Simulation summary

NbTaGe [P$\bar{6}$2m] / r²SCAN / formation energy -0.33 eV per atom
arsenic(III) fluoride [Ama2] / evGW0@PBEsol / E$_{onset}$ (α = 10 μm⁻¹) 9.552 eV / extinction coefficient κ (λ = 589 nm) 0.000
Al$_{6}$NiTi [C2/m], C2/m order with 83% unlike pairs / PBEsol / cell volume per atom 14.8 A^3/atom
GeBiSbTe₄, freestanding sheet, biaxial strain ε∥ = +3.6% / PBEsol (remark: doubtful: the gap is so narrow that the bands may be crossed or inverted) / calculated E$_{g}$^dir 0.357 eV
Cd2BiSbO6 [R-3] / HSE06 / formation energy -1.25 eV per atom
ordered SnCdSe$_{1.5}$Te$_{0.5}$ [C2/m] / PET-OMat-S+D3(BJ) (machine-learned potential) / formation energy -0.43 eV per atom
MgY2Ag [Amm2] / AM05 (remark: doubtful: it includes the strain energy of another functional's geometry) / structural energy difference relative to the P4/mmm form 88.31 meV per atom
ordered Hf$_{0.5}$Zr$_{0.5}$O$_{2}$ [Cmmm], +1.5% shear strain between [100] and [001] / HSE06 / calculated VBM–CBM gap 5.33 eV
SnCs$_{2}$Cl$_{3}$Br [I4mm] / PBEsol / lowest Γ-point phonon frequency excluding acoustic modes (imaginary reported as negative) 16.78 cm⁻¹
Co$_{5}$Fe$_{4}$ [I4/mmm] / MEAM (force field) / lowest Γ-point phonon frequency excluding acoustic modes (imaginary reported as negative) 70.63 cm⁻¹
Ti2Nb2CoAl7 [Imm2] / PBEsol / cell volume per atom 15.1 A^3/atom
AlIn$_{4}$CuO$_{8}$ [F$\bar{4}$3m] / PBEsol (remark: doubtful: the average over energy may be far from the value at the Fermi level itself, and can even change the other way) / near-E$_{F}$ spin polarization -22.25 %
NaB6C [Amm2], +1% biaxial strain in the (001) plane / PBEsol / strain energy per atom 2.145 meV per atom / ⟨σ$_{∥}$⟩ (tension positive) 4.389 GPa
V2CSb [P63/mmc] / r²SCAN / elastic constant C$_{33}$ 242.6 GPa / elastic constant C$_{44}$ 35.23 GPa / ν$_{H}$ 0.358 / longitudinal sound speed in the polycrystalline material 5.488 km s⁻¹ / polycrystalline transverse sound velocity 2.582 km s⁻¹ / θ$_{D}$ from elastic constants 362.9 K
MnFeNi4Ga2 [P4/mmm] / HSE06 (remark: doubtful: it includes the strain energy of another functional's geometry) / formation energy -0.39 eV per atom
C$_{8}$H$_{8}$N$_{18}$O$_{8}$ [P$\bar{1}$], +1% biaxial strain in the (001) plane / HSE06+D3 / calculated E$_{g}$^dir 2.951 eV / hole conductivity effective mass (directional harmonic mean) 5.349 mₑ / strain energy per atom 0.134 meV per atom / ⟨σ$_{∥}$⟩ (tension positive) 0.298 GPa